Calculations on trigonal CoNiCuAl2 (P3m1) with HISS yield a V/N of 12.8 Å³/atom.

Calculations on tetragonal PtPd2Li (P4/mmm) with PBEsol yield a ΔE_f of -0.29 eV/atom.

With r2SCAN, we obtain for tetragonal LaTi2In3 (P4/mmm) a computed band-gap energy of 0.00 eV.

Calculations on rhombohedral ZnGa4P4S (R3m) ((11-20) plane strained biaxially by +1.5%, remaining dimensions unchanged) with PBEsol (remark: without LO-TO splitting) yield a highest Γ-point phonon frequency of 365 cm-1.